crystal & symmetry & system & method & remark & theoretical minimum direct band gap [eV] \\
\hline
WMo2S6 & P3m1 & +2% [11-20] uniaxial strain, lateral dimensions fixed & GFN1-xTB (tight binding) & doubtful: it relaxed to a cell whose proportions differ from the given one's by over 8% & 0.953 \\
InNbC2 & P6_3mc & - & HSE06 & - & 1.570 \\
V2MnCoBi2 & R3m & - & PBE+U & - & 0.772 \\
ZrHfO4 & P4/mmm & at 10 gigapascals & HSE06@PBE & - & 5.433 \\